DFT results

LAK with a full core hole on r2SCAN geometries run on indium zinc oxide (amorphous, 5 In per 1 Zn), O atom (neighbours Zn at 2.00 Å (which has 4 O), In at 2.03 Å (5 O), In at 2.23 Å (6 O), In at 2.39 Å (6 O); 2.11 Å from the defect) at an O vacancy (charge +2; the missing O was bonded to 4 In; nearest metals In at 1.8 Å, In at 2.4 Å, In at 2.9 Å, In at 3.0 Å and Zn at 3.2 Å), broadening = 1 eV, energy calibrated to expt. ZnO peak (remark: such values missed their lab check; a learned potential made the glass) finished: onset energy of the oxygen K-edge NEXAFS spectrum at the 0.25 Mb level = 531.38 eV, center of gravity of the O K-edge absorption from 528 to 548 eV = 538.13 eV, photon energy of the 1st of 2 absorption maxima at the oxygen K edge = 533.5 eV, O K-edge NEXAFS peak energy (2nd peak out of 2) = 537.4 eV
r2SCAN with a full core hole run on amorphous In-Ga oxide (In:Ga = 1:1), O atom (neighbours Ga at 1.91 Å (which has 5 O), In at 2.08 Å (5 O), In at 2.13 Å (5 O)), defect-free, quenched sample 5, 1 eV broadening, energy scale calibrated to ZnO's measured peak (remark: such values missed their lab check; a learned potential made the glass) finished: onset energy of the oxygen K-edge NEXAFS spectrum at the 0.25 Mb level = 531.53 eV, center of gravity of the O K-edge absorption from 528 to 548 eV = 538.58 eV, photon energy of the 1st of 3 absorption maxima at the oxygen K edge = 533.3 eV, O K-edge NEXAFS peak energy (2nd peak out of 3) = 535.8 eV, O K-edge XAS peak energy E_peak (3rd of 3) = 540.9 eV
LAK with a full core hole on r2SCAN geometries run on InGaZnO4 (amorphous, low density, 4.75 g/cm³), O atom (neighbours Ga at 1.81 Å (which has 4 O), Zn at 1.89 Å (4 O), Zn at 1.93 Å (4 O)), defect-free, melt-quenched sample 8, broadened by 1 eV, energy scale aligned to the experimental peak of ZnO (remark: such values missed their lab check; a learned potential made the glass) finished: onset energy of the oxygen K-edge NEXAFS spectrum at the 0.25 Mb level = 532.02 eV, center of gravity of the O K-edge absorption from 528 to 548 eV = 538.55 eV, photon energy of the 1st of 2 absorption maxima at the oxygen K edge = 535.2 eV, O K-edge NEXAFS peak energy (2nd peak out of 2) = 537.9 eV
r2SCAN with half a core hole run on amorphous In-Ga oxide (In:Ga = 2:1), O atom (neighbours Ga at 1.84 Å (which has 4 O), In at 2.18 Å (6 O), In at 2.20 Å (5 O); 2.19 Å from the defect) at an O vacancy (charge +2; the missing O was bonded to 2 In and 1 Ga; nearest metals In at 2.0 Å, In at 2.1 Å, Ga at 2.4 Å, In at 2.9 Å and Ga at 3.4 Å), 1 eV broadening, energy scale calibrated to ZnO's measured peak (remark: such values missed their lab check; a learned potential made the glass; includes a lasting rearrangement of the glass) finished: onset energy of the oxygen K-edge NEXAFS spectrum at the 0.25 Mb level = 531.83 eV, center of gravity of the O K-edge absorption from 528 to 548 eV = 538.55 eV, photon energy of the 1st of 2 absorption maxima at the oxygen K edge = 533.8 eV, O K-edge NEXAFS peak energy (2nd peak out of 2) = 536.9 eV
r2SCAN with a full core hole run on amorphous indium gallium zinc oxide with an atomic ratio of In:Ga:Zn = 1:4:1, O atom (of a hydroxyl; neighbours Ga at 1.86 Å (which has 4 O), Zn at 2.02 Å (5 O); H at 0.969 Å; 0.97 Å from the defect) at interstitial H (charge +1; as a hydroxyl; nearest metals Ga at 2.3 Å, Zn at 2.5 Å, Ga at 2.5 Å, Ga at 2.5 Å and Zn at 2.8 Å), broadening = 1 eV, energy calibrated to expt. ZnO peak (remark: such values missed their lab check; a learned potential made the glass) finished: onset energy of the oxygen K-edge NEXAFS spectrum at the 0.25 Mb level = 534.04 eV, center of gravity of the O K-edge absorption from 528 to 548 eV = 539.52 eV, photon energy of the 1st of 3 absorption maxima at the oxygen K edge = 536.1 eV, O K-edge NEXAFS peak energy (2nd peak out of 3) = 539.4 eV, O K-edge XAS peak energy E_peak (3rd of 3) = 543.0 eV
r2SCAN with a full core hole run on gallium zinc oxide (amorphous, 1 Ga per 1 Zn), O atom (neighbours Ga at 1.86 Å (which has 4 O), Ga at 1.89 Å (4 O), Zn at 1.97 Å (4 O)), defect-free, melt-quenched sample 8, broadened by 1 eV, energy scale aligned to the experimental peak of ZnO (remark: such values missed their lab check; a learned potential made the glass) finished: onset energy of the oxygen K-edge NEXAFS spectrum at the 0.25 Mb level = 532.65 eV, center of gravity of the O K-edge absorption from 528 to 548 eV = 538.44 eV, photon energy of the 1st of 4 absorption maxima at the oxygen K edge = 534.1 eV, O K-edge NEXAFS peak energy (2nd peak out of 4) = 536.7 eV, O K-edge XAS peak energy E_peak (3rd of 4) = 542.9 eV, energy of the 4th of 4 peaks in the oxygen K-edge X-ray absorption spectrum = 545.9 eV
r2SCAN with a full core hole run on amorphous indium gallium zinc oxide with an atomic ratio of In:Ga:Zn = 1:2:1, O atom (neighbours Ga at 1.85 Å (which has 4 O), Zn at 1.96 Å (4 O), In at 2.21 Å (6 O)), defect-free, melt-quenched sample 7, broadened by 1 eV, energy scale aligned to the experimental peak of ZnO (remark: such values missed their lab check; a learned potential made the glass) finished: onset energy of the oxygen K-edge NEXAFS spectrum at the 0.25 Mb level = 532.20 eV, center of gravity of the O K-edge absorption from 528 to 548 eV = 538.14 eV, photon energy of the 1st of 2 absorption maxima at the oxygen K edge = 534.5 eV, O K-edge NEXAFS peak energy (2nd peak out of 2) = 536.9 eV
r2SCAN with a full core hole run on amorphous In-Ga-Zn oxide (In:Ga:Zn = 2:1:1), O atom (neighbours In at 2.04 Å (which has 6 O), Zn at 2.09 Å (5 O), In at 2.23 Å (6 O), In at 2.26 Å (7 O)), defect-free, quenched sample 8, 1 eV broadening, energy scale calibrated to ZnO's measured peak (remark: such values missed their lab check; a learned potential made the glass) finished: onset energy of the oxygen K-edge NEXAFS spectrum at the 0.25 Mb level = 531.37 eV, center of gravity of the O K-edge absorption from 528 to 548 eV = 538.56 eV, photon energy of the 1st of 5 absorption maxima at the oxygen K edge = 532.9 eV, O K-edge NEXAFS peak energy (2nd peak out of 5) = 534.9 eV, O K-edge XAS peak energy E_peak (3rd of 5) = 537.3 eV, energy of the 4th of 5 peaks in the oxygen K-edge X-ray absorption spectrum = 540.7 eV